compound; symmetry; case; method; remark; result; lab value
orthorhombic BeSiN2; -; under biaxial strain of -0.8% in the (001) plane; evGW0@r2SCAN; -; theoretical smallest direct gap 7.170 eV; -
CdTl4Sb4S; R3m; -; PET-MAD-S 1.6 (machine-learned potential); -; bulk modulus 41 GPa; -
Sc2CF2; R-3m; +2.25% biaxial strain in the (0001) plane; r2SCAN+D3(BJ); -; lowest optical phonon at the zone centre (negative if imaginary) 169.2 cm⁻¹; -
Ga4NP2As; R3m; -; HSE06; -; formation energy -0.28 eV/atom; -
Cs2AgIrCl6; Fm-3m; -; PBEsol; -; "Poisson's ratio (Hill average) 0.333; longitudinal speed of sound in a polycrystal 3.312 km/s; transverse speed of sound in a polycrystal 1.656 km/s; elastic Debye temperature 188.2 K"; -
AlSb; F-43m; under biaxial strain of +1.6% in the (110) plane; N12-SX; -; theoretical smallest direct gap 2.071 eV; AlSb (F-43m): smallest direct gap 2.22 eV (single crystal, 300 K, p-type, electroreflectance)
TiWSe2Te2; P3m1; using the NbWSe2Te2 cell parameters; PBEsol; -; density of states within about 0.2 eV of the Fermi level 0.366 states/eV per atom; -
CaPbHfZrO6; Cm; -; LDA; -; volume 13.0 Å³/atom; -
HfO2; C2/m; -; LDA; -; theoretical band gap 4.93 eV; HfO2 (amorphous): band gap 5.7 eV (electron energy loss spectroscopy)
LaAgCuIn3; P-6m2; -; r2SCAN; -; "density of states within about 0.2 eV of the Fermi level 0.322 states/eV per atom; Drude plasma energy (mean over directions) 4.525 eV; Drude plasma energy (in the basal plane) 4.579 eV; Drude plasma energy (along c) 4.415 eV; resistivity times mean free path, ρλ (mean over directions) 18.15 10⁻¹⁶ Ω m²; resistivity times mean free path, ρλ (in the basal plane) 17.34 10⁻¹⁶ Ω m²"; -
Ca2Zn2SeTe3; Cm; -; DD-r2SCANH; -; theoretical smallest direct gap 2.218 eV; -
Zn3PtSn8; Pm-3m; -; LDA; -; volume 23.0 Å³/atom; -
HfRh2Zn; Fm-3m; -; r2SCAN; without LO-TO splitting; highest zone-center phonon frequency 189 cm-1; -
delafossite AgInO2; -; uniaxially strained by -3% along [11-20]; WC; -; "energy relative to the unstrained cell 5.301 meV/atom; uniaxial stress, positive in tension -3.874 GPa"; -
IrTiCu6; P4/mmm; -; PET-MAD-S 1.6 (machine-learned potential); -; volume 12.5 Å³/atom; -
AgZn2I5; P1; at 1.5 gigapascals; PBEsol; without LO-TO splitting; highest zone-center phonon frequency 208 cm-1; -
MgSnSeO6; P312; -; SevenNet-l3i5 (machine-learned potential); -; lowest optical phonon at the zone centre (negative if imaginary) 111.6 cm⁻¹; -
Mg2YRu2; I4/mmm; -; r2SCAN; -; "density of states within about 0.2 eV of the Fermi level 0.665 states/eV per atom; spin polarisation near the Fermi level -54.55 %; largest spin moment on one atom 1.022 μB"; -
VAu3Cu2; P4/mmm; using the VPd3Cu2 cell parameters; r2SCAN; -; "density of states within about 0.2 eV of the Fermi level 0.565 states/eV per atom; Drude plasma energy (mean over directions) 5.959 eV; Drude plasma energy (in the basal plane) 6.483 eV; Drude plasma energy (along c) 4.740 eV; resistivity times mean free path, ρλ (mean over directions) 8.551 10⁻¹⁶ Ω m²; resistivity times mean free path, ρλ (in the basal plane) 7.198 10⁻¹⁶ Ω m²"; -
C3S2; Cmce; at 2 gigapascals; rVV10; without LO-TO splitting; highest zone-center phonon frequency 2126 cm-1; -
La3LuAu4O4; I4mm; -; r2SCAN+D3(BJ); -; formation energy -2.39 eV/atom; -
Ag2NaInI4; P2/m; -; PET-MAD-S 1.6 (machine-learned potential); -; formation energy -0.72 eV/atom; -
BeCu2Br4; I-42m; -; BEEF-vdW; -; formation energy -0.73 eV/atom; -
CaNi4O8; R-3m; uniaxially strained by -0.5% along [0001]; r2SCAN; -; volume 11.8 Å³/atom; -